DFT results

| crystal | space group | method | average volume per atom [Å^3/atom] |
|---|---|---|---|
| Mn3Ge | #194 | SevenNet-0 (machine-learned potential) | 12 |